Simulation summary

[mBEEF] Sr2GeNAs (010) (P21/m), thickness t = 3.9 Å (remark: doubtful: it includes the strain energy of another functional's geometry): γ_surf = 0.41 J/m²
[SevenNet-0 (machine-learned potential)] Sc2TiO5 (Cmcm), (001) surface, 10.0 Å film: γ_surf = 0.82 J/m²
[HSE06 hybrid DFT] PtMgBaGe2 (100) (I-4m2), thickness t = 8.8 Å (remark: doubtful: it includes the strain energy of another functional's geometry): γ_surf = 0.80 J/m²
[PET-MAD-S 1.6+D3(BJ) (machine-learned potential)] AgHg2InS4 (Cm), (010) surface, 6.2 Å film: γ_surf = 0.38 J/m²
[N12-SX] RaO (Fm-3m), (110) surface, 10.0 Å film (remark: doubtful: it includes the strain energy of another functional's geometry): γ_surf = 0.76 J/m²
[DFT (PBEsol)] HgCd2MgTe4 (11-20) (P3m1), thickness t = 9.2 Å: γ_surf = 0.23 J/m²
[EAM (force field)] Ag5Pt (110) (P4/mmm), thickness t = 4.0 Å: γ_surf = 1.23 J/m²
[r2SCAN meta-GGA] AlCu5Co (11-20) (R3m), thickness t = 5.1 Å: γ_surf = 1.68 J/m²
[r2SCAN meta-GGA] Sn2ZnSr (010) (P21/m), thickness t = 13.5 Å: γ_surf = 0.59 J/m²
[r2SCAN meta-GGA] VTiO4 (001) (C2/m), thickness t = 6.2 Å: γ_surf = 0.72 J/m²
[r2SCAN meta-GGA] fcc zirconium (110), thickness t = 4.7 Å: γ_surf = 1.72 J/m² [measured: Zr (α (hcp), P63/mmc): mean surface energy = 1.9 J/m²]
[Stillinger-Weber (force field)] Hg2CdTe3 (100) (I-4m2), thickness t = 9.2 Å: γ_surf = 0.48 J/m²
[SevenNet-l3i5 (machine-learned potential)] Zr4PdAg (P4/mmm), (101) surface, 12.6 Å film: γ_surf = 1.50 J/m²
[r²SCAN+rVV10] AlNi4Hf2Mg (10-10) (P-3m1), thickness t = 10.7 Å: γ_surf = 2.71 J/m²
[r²SCAN+D3(BJ)-ATM] post-perovskite calcium tin oxide (110), thickness t = 12.0 Å: γ_surf = 1.88 J/m²
[HSE06 hybrid DFT] magnesium metatitanate (MgTiO3) (P-1), (100) face, thickness t = 20.1 Å: γ_surf = 0.82 J/m²